4H-SiC (space group P63mc), N on C's site next to O on C's site, in its lowest form at each charge by HSE06 (remark: the pair may not be bound; not checked against measurements) → change in formation energy at a hydrostatic volume change of -1.5% (charge +2, Fermi level at the valence band top) -24 meV, change in formation energy at a hydrostatic volume change of +1.5% (charge +2, Fermi level at the valence band top) 23 meV, change in formation energy at -2% biaxial strain in the (001) plane (charge +2, Fermi level at the valence band top) 191 meV, change in formation energy at +2% biaxial strain in the (001) plane (charge +2, Fermi level at the valence band top) 81 meV, change in formation energy at -1% strain under uniaxial stress along [100] in the most favourable orientation (charge +2, Fermi level at the valence band top) 65 meV, change in formation energy at +1% strain under uniaxial stress along [100] in the most favourable orientation (charge +2, Fermi level at the valence band top) -13 meV